First-principles data

| crystal | symmetry | case | functional | remark | mh* (harmonic average over directions) [m0] |
|---|---|---|---|---|---|
| monoclinic ZnSb2O6 | C2/m | lattice fixed to that of ZnV2O6 | PBEsol | doubtful | 1.248 |
| cubic Ag3TlZrS4 | P-43m | +1% biaxial strain in (001), no Poisson relaxation | LAK | - | 0.877 |
| brannerite-type ZnV2O6 | - | - | PBEsol | - | 1.231 |
| tetragonal Sc3Al2N5 | I-4m2 | lattice fixed to that of Sc3Ga2N5 | MGGAC | - | 1.996 |